First-principles data

Compound	Symmetry	Case	Method	Remark	Result
monoclinic HfO2	P21/c	F on O's site next to a vacancy of Hf, charge -3, on the O site with 3 Hf at 2.04 to 2.14 Å, atom: F with 2 Hf at 2.06 to 2.16 Å and 2 O at 2.49 to 2.67 Å, part of the defect	r2SCAN ΔSCF	such values missed their lab check, which had only other elements	core-level F 1s binding-energy shift (relative to F on O's site at charge +1) -1.99 eV; initial-state part of the F 1s shift (relative to F on O's site at charge +1) -1.95 eV; final-state (screening) part of the F 1s shift (relative to F on O's site at charge +1) -0.04 eV
low-density amorphous InGaZnO4 (5.53 g/cm³)	-	Ga atom (bonded to 4 O; 3.80 Å from the defect) at an O vacancy holding two H (charge +2; as one H on metal and a hydroxyl; the missing O was bonded to 2 In and 2 Zn; nearest metals In at 1.9 Å, In at 2.1 Å, Zn at 2.4 Å, Zn at 3.1 Å and Ga at 3.6 Å)	LAK on r2SCAN geometries	such values missed their lab check; a learned potential made the glass	quadrupole coupling C_Q of ⁷¹Ga 17.9 MHz
normal-density amorphous SiO2 generated by bond switching	-	one Ar atom, one amorphous cell, at its Si7O7 ring bottleneck, nearest atom 2.22 Å from the center in the gas-free matrix, minimum penetrant–matrix distance Ar–O 2.62 Å	r2SCAN+rVV10	this method missed its lab check on average over such films; the glass is a bond-switching model	barrier to permeation (highest point of the easiest path through the glass, relative to the free gas) 1.31 eV; barrier to diffusion (highest point of the easiest path through the glass, relative to the lowest site) 1.58 eV; zero-point correction to the barrier to permeation 0.03 eV
initially bare Mo(100), after adsorbing 10.1 F per nm²	-	reaction F(g) → F(surface), 0.79 nm² cell	RPBE//r2SCAN+rVV10	r2SCAN+rVV10 missed its lab check; r2SCAN+rVV10's magnetism here may be an artefact	mean reaction energy (from zero up to this coverage) -4.92 eV
Ru(0001) with 1 ML of H in fcc sites	-	C atom (in C3H7O; bonded to 3 H and C; one of 2 alike) of reacted acetone (turned into C3H7O (with H from the slab, on Ru)), 0.99 nm⁻² coverage	r2SCAN ΔSCF on r2SCAN+rVV10 geometries	not checked against measurements; other products may be lower; the hole is probably overscreened in this small cell	core-level C 1s binding-energy shift (relative to C bonded to 3 H and C in gaseous acetone, after adding the adsorbate-free surface's work function) -1.40 eV; final-state (screening) part of the C 1s shift (relative to C bonded to 3 H and C in gaseous acetone, after adding the adsorbate-free surface's work function) -1.87 eV
alpha-phase Al2O3 with a clean exposed (0001) plane	-	ordered monolayer of the thiol C6H6S (R-SH → RS* + H*, R = phenyl, H* on a surface anion), coverage 3.41 molecules nm⁻², 2 per surface cell	BEEF-vdW on rev-vdW-DF2 geometries	this kind of calculation missed its lab check; such changes were mostly too negative	change in work function on coating (the step in the vacuum level, with no band bending) 0.07 eV
beta-Si3N4	P63/m, no. 176	Cr_Si, total spin moment of 2 μB in the 0 charge state and 3 μB in the -1 charge state	HISS	-	mass-weighted displacement ΔQ between the charge states (0/-1) 1.21 amu^½ Å; largest displacement of an atom between the charge states (0/-1) 0.13 Å
diamond cubic Si	-	Vac_Si-S_Si, total spin moment of 1 μB in the +1 charge state and 0 μB in the 0 charge state	r²SCAN	the spin is unsure; a lower electronic state was found; such values missed their lab check	emission width at 0 K (hole capture at charge 0) 0.08 eV
amorphous gallium-zinc oxide (1:5 Ga:Zn)	-	Zn atom (neighbours O at 1.94, 1.95, 2.00 and 2.08 Å; nearest metal Ga at 2.84 Å; 4.69 Å from the defect) at an O vacancy (charge +1; the missing O was bonded to 1 Ga and 3 Zn; nearest metals Ga at 1.7 Å, Zn at 1.9 Å, Zn at 2.5 Å, Zn at 2.7 Å and Ga at 3.2 Å)	LAK on r2SCAN geometries	not checked against measurements; a learned potential made the glass; the isotropic part lacks core polarization; this form is never the stable one in HSE06	isotropic ⁶⁷Zn hyperfine coupling 6.7 MHz; principal ⁶⁷Zn hyperfine value (smallest in size) 5.9 MHz; principal ⁶⁷Zn hyperfine value (middle in size) 6.2 MHz; principal ⁶⁷Zn hyperfine value (largest in size) 7.9 MHz
single Ga atom on freestanding pristine monolayer TiS2 in the 1T phase	-	-	r2SCAN+rVV10	not checked against measurements	barrier to pass through the sheet from where it lands 3.23 eV
amorphous gallium-zinc oxide (1:1 Ga:Zn)	-	Zn atom (neighbours O at 1.93, 1.97 and 1.99 Å; H at 1.80 Å; nearest metal Zn at 2.98 Å; 1.8 Å from the defect) at an O vacancy holding two H (charge +1; as two H on metals; the missing O was bonded to 2 Ga and 1 Zn; nearest metals Ga at 2.0 Å, Zn at 2.0 Å, Ga at 2.4 Å, Zn at 3.1 Å and Ga at 3.2 Å)	r²SCAN	a learned potential made the glass; the structure isn't a minimum in HSE06; this form is never the stable one in HSE06	net s spin on the atom (in its PAW sphere) 0.028 electrons; net p spin on the atom (in its PAW sphere) 0.034 electrons; net d spin on the atom (in its PAW sphere) 0.021 electrons
amorphous Si28B6P4O75 (BPSG, 3 B : 2 P : 14 Si)	-	reaction P-O + NH3 → P-NH2 + H-O of one molecule with one P-O bond, for cleavage of one typical 1.56 Å bond between the P under attack (bound to 4 O) and the departing O (bound to 1 P and 1 Si, bond angle 151°)	PBE0-D3(BJ) on r2SCAN+rVV10 geometries	the glass is a bond-switching model	computed gap of the cell at Γ (before the molecule comes) 7.81 eV; computed gap of the cell at Γ (with the molecule beside it, before it reacts) 6.19 eV; computed gap of the cell at Γ (in the product) 7.55 eV
reaction CF3Br(g) + e⁻ → CF2Br⁻(g) + F(g)	-	-	ωB97M-V//ωB97X-D3(BJ)	not checked against measurements	thermochemical threshold energy at 0 K 2.92 eV
ligand-exchange equilibrium [Ge(OH)4] + C2H6O2 ⇌ [Ge(C2H5O2)(OH)3] + H2O in water	-	ligand, in any protonation state: ethylene glycol	r2SCAN-D4/SMD//B3LYP-D4 with 12 explicit outer waters	not checked against measurements, and ωB97M-V/SMD's mean absolute error on binding constants is 1.8 log units	log10 of the equilibrium constant at 25 °C -0.1
antimony-doped Hf0.5Zr0.5O2 in the polar Pca2_1 phase, Sb on 18.8% of cation sites with compensating V_O on 4.69% of O sites	-	unstressed, one Hf13Zr13Sb6O61 SQS, +P to −P along the lowest unconstrained path located, 32 f.u. switched	r²SCAN	not checked against measurements	switching barrier 80.1 meV per formula unit
tetragonal Ni3Ta	-	r2SCAN lattice parameters and atomic positions	PBEsol	-	product ρλ of resistivity and mean free path (constant mean free path, along a) 12.3 ×10⁻¹⁶ Ω m²; product ρλ of resistivity and mean free path (constant mean free path, along c) 15.9 ×10⁻¹⁶ Ω m²; product ρλ of resistivity and mean free path (constant mean free path, from the conductivity's mean over directions) 13.3 ×10⁻¹⁶ Ω m²